orthorhombic cobalt monophosphide(100) slab, 7.5 Å slab; SevenNet-l3i5 (machine-learned potential); surface energy: 1.74 J/m²